Calculated properties

crystal & case & theory & remark & Fermi-contact term A_iso for H-1, atom of highest spin density, q = 0 [MHz] \\
\hline
H_i near the SiO2/Si0.75Ge0.25(110) interface, Si0.75Ge0.25 strained to Si & 4.3 Å into the amorphous SiO2 from interface 1, bonded to 1 Si at charge +1, bonded to 1 Si at charge -1 & hybrid DFT (HSE06) & one site in one model; this method missed its lab check & 1454.3 \\